DFT results

Within r2SCAN, Cs₄NaPbNS₃ in P-1 is found to have a mass density of 3.58 g cm⁻³, an energy relative to competing phases of 82 meV/atom and an atomization energy per atom of 2.99 eV/atom.
La₃NiBSe₇ in P6₃ was studied in r2SCAN, where its bulk modulus equals 60 GPa.
Within r²SCAN+U+rVV10, MnSnVO6 in P21/c is found to have a net spin moment of 0.44 μB/atom.
Within r²SCAN+U+rVV10, V₂OCl₄ in P4₂/m is found to have a cell volume per atom of 20.0 Å3/atom.
Ta₂Ge in I4/mmm was studied in r2SCAN, where its net spin moment equals 0.00 μB/atom.
InOsO₄ in P2₁2₁2 was studied in r2SCAN, where its max. atomic moment equals 1.14 Bohr magnetons, its saturation magnetisation μ_0M_s equals 0.00 T and its energy change from FM to the most stable non-FM ordering equals -203 meV per magnetic atom.
Ga5Ge3 in C2/m was studied in r2SCAN, where its mass density equals 5.63 g cm⁻³, its energy relative to competing phases equals 48 meV/atom, its atomization energy per atom equals 3.18 eV/atom and its DOS at the Fermi level equals 0.16 per eV per atom.
Within r2SCAN, the (100) facet of Mn₄Ni₃Al in Imm2 is found to have a work function of 3.95 eV.
Within r²SCAN+U, LaNiInRuO₆ in P2/c is found to have a cell volume per atom of 11.8 Å3/atom.
MnFeN2 in I-42d was studied in r2SCAN, where its net spin moment equals 0.25 μB/atom.
iron(II) oxide (FeO) in P2₁/c was studied in r2SCAN, where its mass density equals 5.37 g cm⁻³, its energy relative to competing phases equals 187 meV/atom and its atomization energy per atom equals 5.00 eV/atom. As measured, FeO (Fm-3m) has a cohesive energy of 4.84 eV per atom. As measured, FeO (wüstite, Fm-3m) has a density of 5.7 g/cm³.
Cr₄SeS₅ in C2 was studied in HSE06, where its calculated direct band gap equals 0.82 eV.